| Compound | Case | Method | Remark | Result |
|---|---|---|---|---|
| amorphous InGaZnO4 surface at a coverage of 6.9 OH per nm² | Cl atom (bonded to Ga of the surface; accepting an H bond from O) of reacted TaCl5 (split into Cl4Ta (on In and O) and Cl (on Ga)), coverage 0.86 per nm² | PBEsol ΔSCF on r2SCAN+rVV10 geometries | not checked against measurements; one small patch, and a learned potential made the glass; the surface is metastable, as it has a lower form; other products may be lower | Cl 2p3/2 BE shift (ref. average of the inequivalent Ta-bonded Cl atoms in TaCl5 gas) -3.06 eV |
| OH-terminated amorphous SiO2 (4.1 OH nm⁻²) | band of the bend of OH bonded to Si (mixed with the Si-O stretch of OH bonded to Si; motion of the slab's own bonds; the lower in wavenumber of 2 such; one mode per cell) at the reacting site before the step O-H* + SiMe3Cl → O-SiMe2Cl* + CH4, 1.5 nm² cell | PBEsol | not checked against measurements; one small patch, and a learned potential made the glass; less sure, as it couples to atoms that were held | infrared intensity per cell for polarization perpendicular to the surface 21 km/mol |